Computed values

ordered PtSe1.5Te0.5 (P2/m), neutral Se monovacancy (site 3 of 3), 24-atom cell, from the pure elements by DFT-r2SCAN (remark: doubtful: it includes the strain energy of another functional's geometry) -> formation enthalpy 1.9 eV
alpha-lithium magnesium nitride (F-43m), neutral N monovacancy, 48-atom cell, from the pure elements by DFT-r2SCAN (remark: doubtful) -> formation enthalpy 5.2 eV
Zn4Ag4Au5 (P-1), neutral Ag monovacancy, 26-atom cell by DFT-HSE06 (remark: doubtful) -> D(E) averaged from about 0.4 eV below to about 0.4 eV above E_F 0.273 states/eV per atom
Fe8Sn (I4/mmm), (100) surface, 11.3 Å film by DFT-HSE06 (remark: doubtful) -> electron work function 3.7 eV